Simulation summary

bare amorphous Al$_{2}$O$_{3}$, one impact of a neutral 5 eV H atom, perpendicular impact, aimed 0.79 Å laterally from an O atom lying 0.6 Å beneath the top and 0.88 Å from an Al atom 1.2 Å beneath the top, 0 K slab by r2SCAN molecular dynamics (remark: not checked against measurements; one trajectory, not a mean; a learned potential made the glass) => reflected H kinetic energy 3.72 eV, ratio of outgoing to incoming kinetic energy for scattered hydrogen 74.5 %, angle of emergence of the backscattered H from the normal 54 °, deflection angle of the reflected H from its incoming direction 126 °